Computed values

We ran r2SCAN+rVV10 on rhombohedral MoNS (#166) (orbitals: Mo N S) and found that its calculated monolayer E_g,dir − E_g is 0.05 eV, its monolayer ionization potential is 5.78 eV, its vacuum level offset ΔE_vac between the two sides of an isolated layer is 0.00 eV, its calculated band gap shift of the free-standing single layer relative to the bulk is 0.16 eV and its total magnetic moment per area of an isolated single layer is 0 μB per nm².